LaIrCoSi2 (I-4m2) | r²SCAN | cell parameter a 4.034 Å | lattice constant c 10.40 Å
MgGa2Te4 (R-3m) | r2SCAN+D3(BJ) | average volume per atom 30.7 Å^3/atom